Simulation summary

formula, symmetry, method, lowest Γ-point phonon frequency excluding acoustic modes (imaginary reported as negative) [1/cm]
Cd3BeS2Se2, R3m, HSE06 hybrid DFT, 30.71